- m-zirconium oxide, Ga_Zr–N_O complex, charge -1, spin 1/2, on the O site with 3 Zr at a mean 2.09 Å, about C1 symmetry, nucleus: Zr with 6 O at 2.05 to 2.30 Å and 1 N at 2.21 Å, 2.21 Å from the atom with the most spin: PBEsol on HSE06 geometries (remark: this charge is never the stable one; the isotropic part is numerically unsure by about 3 MHz; the isotropic part lacks core polarization) ⁹¹Zr Fermi contact term A_iso 12.7 MHz
- tungsten disulphide (WS2), knocked-on tungsten atom, 2H stacking, PKA with 6 bonded S, 150-atom cell, 0 K, lattice from r2SCAN+rVV10, launched along [-1 0.52 0.48 0.11] (36° from a bonded neighbour), path 0.9 Å from the W atom 3.0 Å in front, one trajectory with 35.7 eV recoil energy: r2SCAN molecular dynamics excess potential energy over the defect-free crystal at t = 8.61 fs 3.49 eV, excess potential energy over the defect-free crystal at t = 12.54 fs 6.44 eV, excess potential energy over the defect-free crystal at t = 18.97 fs 9.82 eV, excess potential energy over the defect-free crystal at t = 27.6 fs 14.51 eV, excess potential energy over the defect-free crystal at t = 42.9 fs 16.78 eV, excess potential energy over the defect-free crystal at t = 62.16 fs 20.61 eV